DFT results

Calculations on O substituting for N in Hf4MoC3N2 (R-3m) (1 in 6) with HSE06 yield an electronic density of states near the Fermi level (within about 0.4 eV) of 0.203 states/eV per atom.
Calculations on a neutral Hg vacancy defect (Vac<sub>Hg</sub>) in ordered Cd<sub>0.5</sub>Hg<sub>0.5</sub>Se (I-42d) (32-atom simulation cell, with respect to the elemental phases) with PBEsol yield an energy of formation of 2.29 eV.
With PBEsol, we obtain for Ta4MoCr (P4/mmm) a lowest zone-center optical phonon frequency (negative if imaginary) of 37.23 cm-1.
With HISS, we obtain for Rb<sub>2</sub>NiBr<sub>5</sub> (1 0 0) (I4mm) (slab thickness = 11.1 Å) (remark: doubtful: it includes the strain energy of another functional's geometry) an E<sub>surf</sub> of 0.10 J m-2.
Calculations on Ru<sub>2</sub>IrCuAl<sub>2</sub> (1 1 0) (P4/mmm) (slab thickness = 8.4 Å) with r2SCAN yield an E<sub>surf</sub> of 2.23 J m-2.
Calculations on a neutral Ga vacancy defect (Vac<sub>Ga</sub>) in Hf<sub>5</sub>IrGa<sub>2</sub> (Fmmm) (32-atom simulation cell, with respect to the elemental phases) with PET-OMat-S (machine-learned potential) yield an energy of formation of 1.99 eV.
Calculations on Sb<sub>6</sub>S<sub>3</sub>Se<sub>2</sub>Te<sub>4</sub> (Cm) with r2SCAN+D3(BJ) yield a calculated band gap E<sub>g</sub> of 0.40 eV.
Calculations on a neutral Zr antisite on the Al site (Zr<sub>Al</sub>) in ScZrTiAl (P4/nmm) (periodic cell with 32 atoms) with LDA yield an electronic density of states near the Fermi level (within about 0.4 eV) of 1.147 states/eV per atom.
With HSE03, we obtain for Cd<sub>4</sub>ZnS<sub>3</sub>Se<sub>2</sub> (0 1 0) (Cm) (slab thickness = 4.1 Å) a calculated min. direct gap of 2.890 eV.
With r2SCAN+SOC, we obtain for a neutral Ag vacancy in BaPd2Ag4 (I4/mmm) (28-atom cell, from the pure elements) (remark: doubtful: it includes the strain energy of another functional's geometry) an energy of formation of 0.33 eV.
Calculations on Co<sub>2</sub>S<sub>25</sub> (P1) (near pair) with LDA yield a calculated widest band gap in the vicinity of the Fermi level of 0.244 eV and a calculated energy separation between the highest filled and lowest empty states of 0.244 eV.
Calculations on CaYCuTe<sub>3</sub> (0 1 0) (P2<sub>1</sub>/m) (slab thickness = 8.4 Å) with HSE12s yield a calculated min. direct gap of 2.107 eV.